DFT results

a C dangling bond (backed by three C, a C on a Si site of the top layer) near the interface of SiO2 on the polar faces of 4H-SiC (model 4), 0.9 Å into the 4H-SiC from interface 1, the Si face, (0001), of 4H-SiC against SiO2, total charge -1, reaction: C-H → bare C + H in a nearby bond; HSE06 (remark: one path at one site in one model; the bonds that change differ from those named; the products have a lower arrangement; this method missed its lab check); energy of the final state relative to the neutral passivated site alone and an electron at the conduction edge of 4H-SiC 3.71 eV